When N on O's site with added H near the interface of amorphous SiO2 on β-Ga2O3(-201) (3.1 Å deep, β-Ga2O3 side of interface 1) is calculated with r2SCAN (remark: one site in one model; shallow levels aren't counted; the passivant doesn't stay bonded at the defect), the stable charge state at E_F = VBM of β-Ga2O3 is 2 e and the thermodynamically stable charge state with Fermi level at the conduction band edge of β-Ga2O3 is 0.00 e.
When the platinum interstitial in GaAs (total magnetic moment 1 μB for q = +1 and 0 μB for q = 0) is calculated with r2SCAN (remark: from an extrapolated curve; such values missed their lab check), the ΔE_rel at q = +1, initial geometry q = 0 is 0.12 eV and the Huang–Rhys factor on the q = +1 potential energy surface, starting from the q = 0 structure is 14.